Simulation summary

According to Boltzmann equation in PET-MAD, on a structure that the potential relaxed and DFT didn't, rhombohedral Lu2Ba6Te3O18 (No. 166) (temperature: 300) has a mean lattice thermal conductivity at 300 K by the Boltzmann equation in a learned potential of 2.52 W/(m K), a lattice thermal conductivity in its best direction at 300 K by the Boltzmann equation in a learned potential of 2.68 W/(m K), a lattice thermal conductivity in its worst direction at 300 K by the Boltzmann equation in a learned potential of 2.21 W/(m K), a ratio of the best direction's lattice thermal conductivity to the worst's at 300 K by the Boltzmann equation in a learned potential of 1.22, a mean lattice thermal conductivity with one isotope of each element at 300 K by the Boltzmann equation in a learned potential of 2.59 W/(m K) and a mean width of the phonons, as a share of their frequency, at 300 K by the Boltzmann equation in a learned potential of 1.79 %.

At the Boltzmann equation in PET-MAD, on a structure that the potential relaxed and DFT didn't level, trigonal CuCo2V2Sb3 (No. 156) (temperature: 300) shows a mean lattice thermal conductivity at 300 K by the Boltzmann equation in a learned potential of 5.65 W/(m K), a lattice thermal conductivity in its best direction at 300 K by the Boltzmann equation in a learned potential of 6.41 W/(m K), a lattice thermal conductivity in its worst direction at 300 K by the Boltzmann equation in a learned potential of 4.13 W/(m K), a ratio of the best direction's lattice thermal conductivity to the worst's at 300 K by the Boltzmann equation in a learned potential of 1.55, a mean lattice thermal conductivity with one isotope of each element at 300 K by the Boltzmann equation in a learned potential of 5.68 W/(m K) and a mean width of the phonons, as a share of their frequency, at 300 K by the Boltzmann equation in a learned potential of 1.01 %.

At the Boltzmann equation in PET-MAD, on a structure that the potential relaxed and DFT didn't level, hexagonal BiLiRb2 (No. 194) (temperature: 300) shows a mean lattice thermal conductivity at 300 K by the Boltzmann equation in a learned potential of 0.89 W/(m K), a lattice thermal conductivity in its best direction at 300 K by the Boltzmann equation in a learned potential of 1.06 W/(m K), a lattice thermal conductivity in its worst direction at 300 K by the Boltzmann equation in a learned potential of 0.81 W/(m K), a ratio of the best direction's lattice thermal conductivity to the worst's at 300 K by the Boltzmann equation in a learned potential of 1.31, a mean lattice thermal conductivity with one isotope of each element at 300 K by the Boltzmann equation in a learned potential of 0.90 W/(m K) and a mean width of the phonons, as a share of their frequency, at 300 K by the Boltzmann equation in a learned potential of 4.36 %.

According to Boltzmann equation in PET-MAD, on a structure that the potential relaxed and DFT didn't, monoclinic AlLaBa3SiO8 (No. 7) (temperature: 300) has a mean lattice thermal conductivity at 300 K by the Boltzmann equation in a learned potential of 1.14 W/(m K), a lattice thermal conductivity in its best direction at 300 K by the Boltzmann equation in a learned potential of 1.31 W/(m K), a lattice thermal conductivity in its worst direction at 300 K by the Boltzmann equation in a learned potential of 0.88 W/(m K), a ratio of the best direction's lattice thermal conductivity to the worst's at 300 K by the Boltzmann equation in a learned potential of 1.48, a mean lattice thermal conductivity with one isotope of each element at 300 K by the Boltzmann equation in a learned potential of 1.15 W/(m K) and a mean width of the phonons, as a share of their frequency, at 300 K by the Boltzmann equation in a learned potential of 4.12 %.